HSE06 run on C26H36Al2Cl6N2 [P-1, no. 2] finished: calculated electronic band gap = 1.91 eV
r²SCAN run on Ag3SeS [C2/m, no. 12] finished: interband contribution to ε2 at 0.5 eV = 9.8, interband contribution to ε2 at 0.75 eV = 7.4, interband contribution to ε2 at 1 eV = 6.7, interband contribution to ε2 at 1.25 eV = 5.6, interband contribution to ε2 at 1.5 eV = 4.6, interband contribution to ε2 at 2 eV = 1.8
r²SCAN run on BaPt3Si [P4mm] finished: stiffness matrix element C11 = 176 GPa, stiffness matrix element C12 = 89.4 GPa, stiffness matrix element C13 = 104 GPa, stiffness matrix element C33 = 196 GPa, stiffness matrix element C44 = 59.3 GPa, stiffness matrix element C66 = 42.2 GPa
r²SCAN run on perovskite-type SmRh3B (remark: 4f moments left out) finished: normalized volume derivative of the magnetic moment, (V/M)(dM/dV) = 5.46, bulk modulus of elasticity = 190 GPa
r²SCAN run on YZr2Ru [Immm, no. 71] finished: average Y Bader charge = 1.41 e, average Zr Bader charge = 0.45 e, average Ru Bader charge = -2.32 e
r²SCAN shifted to the HSE06 gap run on Na2TlYF8 [Pmmm] finished: long-wavelength refractive index = 1.54, optical permittivity ε_opt = 2.36, n(589 nm) = 1.55, long-wavelength birefringence = 0.021, refractive-index anisotropy at 589 nm = 0.022, V-number = 49
r²SCAN run on TlTaV2O8 [Pnma, no. 62] finished: Bader volume averaged over Tl sites = 30.8 Å³, Bader volume averaged over Ta sites = 9.0 Å³, Bader volume averaged over V sites = 7.6 Å³, Bader volume averaged over O sites = 16.5 Å³
r²SCAN run on Ba4CaIr3O12 [C2/m] finished: Ir–O nearest-neighbor distance = 1.91 Å, Ca–O nearest-neighbor distance = 2.24 Å, Ba–O nearest-neighbor distance = 2.78 Å